Calculated properties

1. HgCd3Ge2S8 (P-4), (101) surface: HSE06, as a correction to r²SCAN+rVV10 ionisation energy by HSE06 at the most stable face 7.08 eV, electron affinity by HSE06 4.21 eV
2. trigonal TiMn<sub>2</sub>Sr<sub>3</sub>O<sub>9</sub> (P-3m1): r2SCAN bulk modulus 192 GPa
3. monoclinic Ta<sub>3</sub>GaAg<sub>3</sub>KO<sub>12</sub> (P2<sub>1</sub>/m): r2SCAN energy of formation -2.1 eV/atom
4. (-112)-oriented triclinic HfY<sub>2</sub>O<sub>5</sub> surface (P-1), against: GaAs: r2SCAN semilocal ionisation energy 6.32 eV, semilocal electron affinity 1.62 eV
5. CaScNiGa3 (I-4m2): r2SCAN density 5.03 g/cm³, energy above competing phases 109 meV/atom, cohesive energy 3.74 eV/atom, states at Fermi level 0.54 per eV per atom
6. Tl2InAlP4 (I-4), (110) surface: r²SCAN+rVV10 surface energy 0.8 J/m2
7. rhombohedral Sc<sub>10</sub>C<sub>3</sub>O<sub>8</sub> (R-3m): r2SCAN energy of formation -2.7 eV/atom
8. orthorhombic Ba<sub>3</sub>NTe (Cmcm): PBEsol volume 34 Å³/atom
9. hexagonal Hf<sub>2</sub>LiN<sub>3</sub> (P6<sub>3</sub>/mmc): r2SCAN net moment 0.0 μB/atom
10. (0001)-oriented trigonal Ga<sub>2</sub>Pt<sub>3</sub>Si<sub>4</sub> surface (P-3m1): r2SCAN surface energy 1.0 J/m2
11. (110)-oriented tetragonal HfSr<sub>2</sub>Si<sub>8</sub>O<sub>20</sub> surface (I422): r2SCAN (remark: may be polar) surface energy 1.8 J/m2
12. rhombohedral Fe<sub>5</sub>Li<sub>3</sub>Na<sub>2</sub>O<sub>10</sub> (R-3m): r²SCAN+U+rVV10 (remark: the magnetic order is undecided) net moment 0.0 μB/atom
13. Cu7Ge (P-6m2): r2SCAN net moment 0.0 μB/atom
14. hexagonal SrLiAs (P6<sub>3</sub>/mmc), elements: metals: r²SCAN+rVV10 energy of the cheapest swap of two unlike atoms 1.77 eV
15. (100)-oriented cubic Zn<sub>7</sub>Pd<sub>16</sub>Zr<sub>6</sub> surface (Fm-3m): r2SCAN surface energy 1.5 J/m2
16. trigonal Bi<sub>16</sub>Te<sub>23</sub> (P-3m1): r²SCAN+rVV10 energy of formation -0.2 eV/atom